Calculated properties

## aqueous conversion of [Pb(C2H3O2)(OH)(H2O)] (roughly seesaw, singlet, ligand bound by 2 carboxyl O) to [Pb(C2H3O2)(OH)(H2O)2] (square pyramidal, singlet, ligand bound by 2 carboxyl O), balanced by liquid water; ligand, in any protonation state: acetate
r²SCAN-D4/SMD//B3LYP-D4 with no outer waters results
remark: not checked against measurements
standard Gibbs energy change (ΔG°, 25 °C): 6.6 kJ mol⁻¹

## the aqueous conversion of [Sn(H3SiO4)(OH)(H2O)2] (seesaw, singlet, ligand bound by 1 O, protonated at O ×3) to [Sn(H3SiO4)(OH)(H2O)] (trigonal pyramidal, singlet, ligand bound by 1 O, protonated at O ×3), balanced by liquid water; ligand, in any protonation state: silicate
PBE0-D3(BJ)/SMD//B3LYP-D4 with no outer waters results
remark: not checked against measurements
standard Gibbs energy change (ΔG°, 25 °C): -8.1 kJ mol⁻¹

## aqueous conversion of [Pb(H3SiO4)(OH)(H2O)2] (seesaw, singlet, ligand bound by 1 O, protonated at O ×3) to [Pb(H3SiO4)(OH)(H2O)] (trigonal pyramidal, singlet, ligand bound by 1 O, protonated at O ×3), balanced by liquid water; ligand, in any protonation state: silicate
r²SCAN-D4/SMD//B3LYP-D4 with no outer waters results
remark: not checked against measurements
standard Gibbs energy change (ΔG°, 25 °C): -2.8 kJ mol⁻¹

## aqueous conversion of [Zr(C2H3O2)2(H2O)4]²⁺ (dodecahedral, singlet, ligand bound by 4 carboxyl O) to [Zr(C2H3O2)2(H2O)6]²⁺ (dodecahedral, singlet, ligand bound by 2 carboxyl O), balanced by liquid water; ligand, in any protonation state: acetate
LC-ωPBE-D3(BJ)/SMD//B3LYP-D4 with no outer waters results
remark: not checked against measurements
standard Gibbs energy change (ΔG°, 25 °C): 26.7 kJ mol⁻¹

## aqueous conversion of [Ge(C4H3O5)(OH)3]²⁻ (trigonal bipyramidal, singlet, ligand bound by 1 alcohol O and 1 carboxyl O) to [Ge(C4H3O5)(OH)3(H2O)]²⁻ (octahedral, singlet, ligand bound by 1 alcohol O and 1 carboxyl O), balanced by liquid water; ligand, in any protonation state: L-malate
ωB97M-V/SMD//B3LYP-D4 with 12 explicit outer waters and a learned potential's vibrations results
remark: not checked against measurements; unsure by about 10 kJ/mol
standard Gibbs energy change (ΔG°, 25 °C): 15.0 kJ mol⁻¹

## the aqueous conversion of [Pt(SO4)2(H2O)2]²⁻ (square planar, singlet, ligand bound by 2 sulfuryl O) to [Pt(SO4)2]²⁻ (square planar, singlet, ligand bound by 4 sulfuryl O), balanced by liquid water; ligand, in any protonation state: sulfate
ωB97M-V/SMD//B3LYP-D4 with no outer waters results
remark: not checked against measurements
standard Gibbs energy change (ΔG°, 25 °C): 8.8 kJ mol⁻¹

## aqueous conversion of [V(C6H5O7)(H2O)3] (octahedral, triplet, ligand bound by 1 alcohol O and 2 carboxyl O, protonated at carboxyl O) to [V(C6H5O7)(H2O)4] (capped trigonal prismatic, triplet, ligand bound by 1 alcohol O and 2 carboxyl O, protonated at carboxyl O), balanced by liquid water; ligand, in any protonation state: citrate
r²SCAN-D4/SMD//B3LYP-D4 with no outer waters results
remark: not checked against measurements
standard Gibbs energy change (ΔG°, 25 °C): 28.8 kJ mol⁻¹

## the aqueous conversion of [Ce(SO3)(H2O)7]⁺ (square antiprismatic, doublet, ligand bound by 1 O) to [Ce(SO3)(H2O)8]⁺ (tricapped trigonal prismatic, doublet, ligand bound by 1 O), balanced by liquid water; ligand, in any protonation state: sulfite
ωB97M-V/SMD//B3LYP-D4 with 12 explicit outer waters and a learned potential's vibrations results
remark: not checked against measurements; unsure by about 10 kJ/mol
standard Gibbs energy change (ΔG°, 25 °C): 4.0 kJ mol⁻¹